{"compound": "polar Pca2₁ ZrO2 with cation-site fractions of 12.5% Y and 12.5% Nb", "system": "fully relaxed, one Zr24Y4Nb4O64 SQS, uniform switching through the tetragonal P4_2/nmc structure", "method": "r²SCAN+rVV10", "volume per cation site (at the transition state) [Å³]": 34.34, "calculated band gap (at the transition state) [eV]": 3.65}
{"compound": "hafnium-doped rocksalt AlN, dopant site fraction 18.8%, compensating cation-vacancy site fraction 6.25%", "system": "cell and ions relaxed to zero stress, single Al36Hf9N48 SQS cell", "method": "r²SCAN+rVV10", "volume per cation site [Å³]": 18.17}
{"compound": "wurtzite GaN with Mg on 25% of the cation sites and Nb on 12.5% of the cation sites", "system": "stress-free, one quasi-random Ga30Mg12Nb6N48 cell", "method": "r²SCAN+rVV10", "volume per cation site [Å³]": 24.01, "c/a ratio": 1.600, "mean internal parameter u": 0.3811}
{"compound": "silicon-doped HfO2, antipolar orthorhombic phase (Pbca), dopant concentration 6.25% of cation sites", "system": "coherent with the (001) plane of the polar phase at +3% biaxial strain, in its own most stable orientation, one SQS supercell (Hf30Si2O64)", "method": "r²SCAN+rVV10", "volume per cation site [Å³]": 33.92, "mean in-plane stress (positive if tensile) [GPa]": 10.8}
{"compound": "ZrO2:Ge (antipolar Pbca, 6.25% of cation sites, adjacent cation planes ⊥ polar-phase b filled sequentially)", "system": "σ = 0, Zr30Ge2O64 supercell", "method": "r²SCAN+rVV10", "volume per cation site [Å³]": 33.28}
{"compound": "wurtzite GaN with Zn on 25% of the cation sites and Mo on 8.33% of the cation sites", "system": "stress-free, one quasi-random Ga32Zn12Mo4N48 cell", "method": "r²SCAN+rVV10", "volume per cation site [Å³]": 23.40, "c/a ratio": 1.621, "mean internal parameter u": 0.3757}
{"compound": "polar orthorhombic (Pca21) HfO2 with 25% Zr on the cation sites, the dopants filling adjacent cation planes in turn, normal to the b axis", "system": "σ = 0, Hf24Zr8O64 supercell", "method": "r²SCAN+rVV10", "volume per cation site [Å³]": 33.29, "mean polar displacement of the anions from their fluorite sites [Å]": 0.288}
{"compound": "La,Sc-codoped polar orthorhombic (Pca2_1) Hf0.5Zr0.5O2 with La on 6.25% and Sc on 6.25% of the cation sites and compensating vacancies on 3.12% of the O sites", "system": "zero stress, one Hf14Zr14La2Sc2O62 SQS supercell, coherent switching, oxygen moving across the cation planes, Pbcm pathway", "method": "r²SCAN+rVV10", "remark": "the polar phase is strongly distorted", "volume per cation site (at the transition state) [Å³]": 34.10, "calculated band gap (at the transition state) [eV]": 4.10}
{"compound": "polar orthorhombic (Pca21) Hf0.5Zr0.5O2 with Ge on 6.25% of the cation sites", "system": "Hf15Zr15Ge2O64 SQS (one configuration), (111) film strained biaxially by +2%, collective polarization reversal with role reversal of polar and spacer layers", "method": "r²SCAN+rVV10", "remark": "another path to the same state is lower", "volume per cation site (at the transition state) [Å³]": 35.32, "calculated band gap (at the transition state) [eV]": 4.65}
{"compound": "polar orthorhombic (Pca21) ZrO2 with Sc on 12.5% of the cation sites and compensating vacancies on 3.12% of the O sites", "system": "stress-free, one quasi-random Zr28Sc4O62 cell", "method": "r²SCAN+rVV10", "remark": "the polar phase is strongly distorted", "volume per cation site [Å³]": 33.79, "mean polar displacement of the anions from their fluorite sites [Å]": 0.212}
{"compound": "wz-AlN with a cation-site Y concentration of 16.7%", "system": "(0001) thin film under +3% biaxial strain, one quasirandom Al40Y8N48 supercell", "method": "r²SCAN+rVV10", "volume per cation site [Å³]": 23.63, "c/a ratio": 1.490, "mean internal parameter u": 0.3983, "mean in-plane stress (positive if tensile) [GPa]": 9.8}
{"compound": "GaN:P (wurtzite, 4.17% of anion sites substituted)", "system": "σ = 0, Ga48P2N46 supercell", "method": "r²SCAN+rVV10", "volume per cation site [Å³]": 23.20, "c/a ratio": 1.629, "mean internal parameter u": 0.3767}
{"compound": "polar orthorhombic (Pca21) Hf0.5Zr0.5O2 with Ca on 3.12% of the cation sites and compensating vacancies on 1.56% of the O sites", "system": "(111) film at +3% biaxial strain, one quasi-random Zr16Hf15CaO63 cell, lowest unconstrained path found for polarization reversal in 32 formula units", "method": "r²SCAN+rVV10", "remark": "the saddle is unconfirmed", "volume per cation site (at the transition state) [Å³]": 34.37, "calculated band gap (at the transition state) [eV]": 4.45}
{"compound": "wz-GaN with a cation-site B concentration of 8.33%", "system": "biaxially strained (+2%) (0001) film, single Ga44B4N48 SQS, coherent polarization reversal through the layered hexagonal phase", "method": "r²SCAN+rVV10", "volume per cation site (at the transition state) [Å³]": 21.97, "c/a ratio (at the transition state)": 1.566, "calculated band gap (at the transition state) [eV]": 2.43}
{"compound": "wurtzite AlN with In on 16.7% of the cation sites, with the dopants confined to every second basal plane", "system": "stress-free, Al40In8N48 cell", "method": "r²SCAN+rVV10", "volume per cation site [Å³]": 22.26, "c/a ratio": 1.612, "mean internal parameter u": 0.3794}
{"compound": "HfO2 with the monoclinic P21/c structure, N incorporated on 3.12% of anion sites, O-site vacancies (1.56%) providing charge compensation", "system": "constrained to polar-phase (111) (ε_biaxial = +2%), own most stable orientation, Hf32O61N2 per cell", "method": "r²SCAN+rVV10", "volume per cation site [Å³]": 33.28, "mean in-plane stress (positive if tensile) [GPa]": -3.0}
{"compound": "rock salt-type AlN:Zn,Hf (25% Zn, 25% Hf, relative to all cations)", "system": "cell and ions relaxed to zero stress, single Al24Zn12Hf12N48 SQS cell", "method": "r²SCAN+rVV10", "volume per cation site [Å³]": 19.53}
{"compound": "wurtzite GaN with Zn on 4.17% of the cation sites and O on 4.17% of the anion sites", "system": "stress-free, one quasi-random Ga46Zn2N46O2 cell, lowest unconstrained path found for polarization reversal in 48 formula units", "method": "r²SCAN+rVV10", "volume per cation site (at the transition state) [Å³]": 23.24, "c/a ratio (at the transition state)": 1.648, "calculated band gap (at the transition state) [eV]": 2.01}
{"compound": "wurtzite Ga0.75Sc0.25N with Gd on 2.08% of the cation sites", "system": "stress-free, one quasi-random Ga35Sc12GdN48 cell, uniform polarization reversal through the layered hexagonal structure", "method": "r²SCAN+rVV10", "remark": "4f levels left out", "volume per cation site (at the transition state) [Å³]": 23.34, "c/a ratio (at the transition state)": 1.334, "calculated band gap (at the transition state) [eV]": 1.93}
{"compound": "polar Pca2₁ HfO2 with cation-site fractions of 3.12% Sc and 3.12% Nb", "system": "all stresses relaxed to zero, one SQS model Hf30ScNbO64, homogeneous (not domain-wall) switching with polar and spacer layers swapped", "method": "r²SCAN+rVV10", "remark": "another path to the same state is lower", "volume per cation site (at the transition state) [Å³]": 35.10, "calculated band gap (at the transition state) [eV]": 4.06}
{"compound": "wz-AlN with a cation-site Sc concentration of 25%", "system": "(0001) thin film under -1% biaxial strain, one quasirandom Al36Sc12N48 supercell", "method": "r²SCAN+rVV10", "volume per cation site [Å³]": 22.21, "c/a ratio": 1.583, "mean internal parameter u": 0.3865, "mean in-plane stress (positive if tensile) [GPa]": -3.6}
{"compound": "polar Pca2₁ Hf0.5Zr0.5O2 with cation-site fractions of 3.12% Lu and 3.12% Ta", "system": "zero stress, one Hf15Zr15LuTaO64 SQS supercell, coherent switching, oxygen moving across the cation planes, Pbcm pathway", "method": "r²SCAN+rVV10", "volume per cation site (at the transition state) [Å³]": 32.68, "calculated band gap (at the transition state) [eV]": 4.24}
{"compound": "polar Pca2₁ HfO2 with cation-site fractions of 6.25% Al and 6.25% Ta", "system": "all stresses relaxed to zero, one SQS model Hf28Al2Ta2O64, homogeneous (not domain-wall) switching with polar and spacer layers swapped", "method": "r²SCAN+rVV10", "volume per cation site (at the transition state) [Å³]": 34.41, "calculated band gap (at the transition state) [eV]": 4.55}
{"compound": "cerium-doped Pca2_1 ZrO2 (6.25% of cation sites) with the dopants filling neighbouring cation planes perpendicular to the polar c axis successively", "system": "zero stress, Zr30Ce2O64 supercell, homogeneous switching via Pbcm with O atoms crossing the cation planes", "method": "r²SCAN+rVV10", "volume per cation site (at the transition state) [Å³]": 33.49, "calculated band gap (at the transition state) [eV]": 2.41}
{"compound": "polar Pca2₁ ZrO2 containing Sr on 3.12% of cation sites together with compensating O-site vacancies on 1.56% of O sites", "system": "biaxially strained (+1%) (111) film, single Zr31SrO63 SQS, coherent polarization reversal, O-crossing path through Pbcm (cation planes traversed)", "method": "r²SCAN+rVV10", "volume per cation site (at the transition state) [Å³]": 33.96, "calculated band gap (at the transition state) [eV]": 3.81}
{"compound": "tetragonal (P42/nmc) HfO2 with Ce on 6.25% of the cation sites", "system": "stress-free, one quasi-random Hf30Ce2O64 cell", "method": "r²SCAN+rVV10", "volume per cation site [Å³]": 33.38}
{"compound": "wurtzite AlN with Lu on 8.33% of the cation sites", "system": "(0001) film at -3% biaxial strain, one quasi-random Al44Lu4N48 cell, uniform polarization reversal through the layered hexagonal structure", "method": "r²SCAN+rVV10", "volume per cation site (at the transition state) [Å³]": 19.06, "c/a ratio (at the transition state)": 1.533, "calculated band gap (at the transition state) [eV]": 3.49}
{"compound": "wz-Ga0.75Sc0.25N with a cation-site Lu concentration of 16.7%", "system": "cell and ions relaxed to zero stress, single Ga28Sc12Lu8N48 SQS cell", "method": "r²SCAN+rVV10", "volume per cation site [Å³]": 25.50, "c/a ratio": 1.538, "mean internal parameter u": 0.3934}
{"compound": "wurtzite AlN with 8.33% Mg and 8.33% Hf on the cation sublattice", "system": "(0001) thin film under +3% biaxial strain, one quasirandom Al40Mg4Hf4N48 supercell", "method": "r²SCAN+rVV10", "volume per cation site [Å³]": 22.49, "c/a ratio": 1.491, "mean internal parameter u": 0.3983, "mean in-plane stress (positive if tensile) [GPa]": 10.7}
{"compound": "polar orthorhombic (Pca21) Hf0.5Zr0.5O2 with Mg on 6.25% of the cation sites and compensating vacancies on 3.12% of the O sites", "system": "stress-free, one quasi-random Hf15Zr15Mg2O62 cell", "method": "r²SCAN+rVV10", "volume per cation site [Å³]": 33.43, "mean polar displacement of the anions from their fluorite sites [Å]": 0.243}
{"compound": "wurtzite GaN with 50% Sc on the cation sublattice, the Sc atoms occupying only every other basal plane", "system": "stress-free conditions, Ga24Sc24N48 computational cell, concerted polarization reversal of the whole cell via the layered hexagonal geometry", "method": "r²SCAN+rVV10", "volume per cation site (at the transition state) [Å³]": 24.28, "c/a ratio (at the transition state)": 1.264, "calculated band gap (at the transition state) [eV]": 0.84}
{"compound": "wurtzite GaN with 2.08% Li and 4.17% Zr on the cation sublattice", "system": "zero stress, one Ga45Zr2LiN48 SQS supercell, coherent switching path through the planar layered-hexagonal structure", "method": "r²SCAN+rVV10", "volume per cation site (at the transition state) [Å³]": 22.46, "c/a ratio (at the transition state)": 1.417, "calculated band gap (at the transition state) [eV]": 1.80}